Simulation summary

According to RPBE//rev-vdW-DF2, the reaction Ta(NH)Br* + H* → Ta(NH)* + HBr* on N-terminated ε-TaN(10-11) (remark: only an estimate, as no saddle converged; the top lies below the separated reactants or products) has an Ea relative to separately adsorbed reactants of 2.93 eV.
According to RPBE//rev-vdW-DF2, the Rh(CH2CHCH2)(CO)2 + O → Rh(CH2CHCH2)(CO) + CO2 reaction with all species adsorbed on Rh(111) (remark: the path may rise further; only an estimate, as no saddle converged) has an Ea relative to separately adsorbed reactants of 1.77 eV.
According to r²SCAN+rVV10//rev-vdW-DF2, the N2H4 + I → NH2NH + HI reaction with all species adsorbed on Mo(110) (remark: the same calculation in rev-vdW-DF2 missed its lab check) has an Ea relative to separately adsorbed reactants of 2.23 eV.
At the rev-vdW-DF2 level, the reaction dmap* + H2O* → Hdmap* + OH* on Cu(111) (Hdmap: 1-dimethylamino-2-propanol, dmap: 1-dimethylamino-2-propoxide) (remark: this method missed its lab check; the top lies below the separated reactants or products) shows an Ea relative to separately adsorbed reactants of 0.24 eV.
At the r²SCAN+rVV10//rev-vdW-DF2 level, the reaction CH2CCHCH* + O* → CHCHCCH* + OH* on Ru(10-15) (remark: the same calculation in rev-vdW-DF2 missed its lab check) shows an Ea relative to separately adsorbed reactants of 1.46 eV.
At the r²SCAN+rVV10//rev-vdW-DF2 level, the reaction Ir(CH2CHCHCH2)(Cp)* + O* → Ir(cyclo[CCHCHCHCH])(CH2CHCHCH2)* + OH* on Ir(111) (remark: the same calculation in rev-vdW-DF2 missed its lab check; a lower path, on which other bonds change too, may exist) shows an Ea relative to separately adsorbed reactants of 0.87 eV.
At the optB88-vdW//rev-vdW-DF2 level, cyclo[CCHCH(O)CH2CH2CH]_ad + O_ad → cyclo[CCCH2CH2CH(O)CH]_ad + OH_ad on the (110) surface of W (remark: the same calculation in rev-vdW-DF2 missed its lab check) shows an Ea relative to separately adsorbed reactants of 1.17 eV.
At the RPBE//rev-vdW-DF2 level, the surface reaction H2O(ads) + O(ads) → 2 OH(ads) on Al/Rh-terminated RhAl(110) shows an Ea relative to separately adsorbed reactants of 0.40 eV.
At the RPBE//rev-vdW-DF2 level, the MoI4* + SiI3* → MoI3* + SiI4* step on the (110) surface of Mo5Si3 with Si termination (remark: close to its periodic image, so may depend on the cell's size; the saddle is only one stage's, and another may be higher; DFT didn't follow the whole path) shows an Ea relative to separately adsorbed reactants of 1.61 eV.
At the RPBE//rev-vdW-DF2 level, the WCl5 + SiI3 → WCl4 + SiClI3 reaction with all species adsorbed on the Si-terminated (112) surface of the tetragonal phase of WSi2 (remark: a much lower path may exist; a reactant or product has no intact minimum; further bonds break past the saddle) shows an Ea relative to separately adsorbed reactants of 1.47 eV.